Y2Pt9Ag (P4/mmm), neutral Ag-on-Pt antisite (site 4 of 4), 24-atom cell, from the pure elements | HSE06 (remark: doubtful: it includes the strain energy of another functional's geometry) | defect formation enthalpy ΔHf: 0.3 eV